Q: What does r²SCAN with the coupling to phonons give for YPt2B2C [I4/mmm]?
A: The electronic heat capacity coefficient γ_el (r2SCAN functional) is 12.82 mJ/(mol K²).